We ran r2SCAN+rVV10 shifted to the HSE06 gap on triclinic CmCl5 in P-1 and found that its refractive index at 589 nm at 30° to the c axis is 1.72, its real part of the refractive index at 589 nm with the electric field 29° off the a axis is 1.76 and its n (λ = 589 nm, E at 39° to b) is 1.99.
We ran r2SCAN+rVV10 on tetragonal Tl2ZrCl5F in I4mm and found that its distance between the nearest zirconium and fluorine atoms is 1.95 Å, its distance between the nearest zirconium and chlorine atoms is 2.47 Å and its distance between the nearest thallium and chlorine atoms is 3.42 Å.
When tetragonal Eu4Bi2O in I4/mmm is calculated with r2SCAN+rVV10, the Bi magnetic moment is -0.12 Bohr magnetons and the O magnetic moment is -0.11 Bohr magnetons.
When rhombohedral K4Y3PuSe8 in R-3m is calculated with r2SCAN+rVV10, the distance between the nearest yttrium and selenium atoms is 2.88 Å, the distance between the nearest plutonium and selenium atoms is 2.93 Å and the distance between the nearest potassium and selenium atoms is 3.25 Å.
We ran r2SCAN on Sb3O(PO4)3 in P21/m and found that its average Bader volume of Sb is 15.5 Å³, its average Bader volume of P is 2.9 Å³ and its average Bader volume of O is 16.6 Å³.
When rhombohedral Ca2Ir3O8 in R-3m is calculated with r2SCAN, the solar absorptance of an opaque sample is 70 %, the visible light transmittance of a 10 nm film is 96 %, the width of the hyperbolic frequency range is 0.54 eV and the average interband ε₂ between 800 and 2500 nm is 9.4.
When Cu2ZrTeSeS in C2/m is calculated with r2SCAN, the electron effective mass for density of states calculations is 1.1 m₀, the effective density of states in the conduction band at room temperature is 2.8e+19 per cm³, the energy separation to the next conduction band is 0.46 eV, the hole effective mass is 0.30 m₀, the density-of-states mass md* for holes is 0.57 m₀ and the effective density of states in the valence band at room temperature is 1.1e+19 per cm³.
When La4Y3Mg in P4/mmm is calculated with r2SCAN, the distance between the nearest lanthanum and magnesium atoms is 3.45 Å and the distance between the nearest lanthanum and yttrium atoms is 3.63 Å.